First-principles data

Crystal & Symmetry & Functional & ε′(633 nm) & Imaginary part of the dielectric function at 633 nm \\
\hline
Ti₂Ir₃Zn₂ & C2/m, No. 12 & r²SCAN & 13 & 25 \\
ZnAl₄ & R-3m, No. 166 & r²SCAN & -50 & 36 \\
Rh₆AuIn₅ & Cmmm, No. 65 & r²SCAN & -0.75 & 21 \\
Co₃GaN & Pm-3m, No. 221 & r²SCAN & 2.8 & 19 \\